Computed values

La3SbAs (space group Pnma) / r2SCAN+rVV10 / formation energy -1.34 eV/atom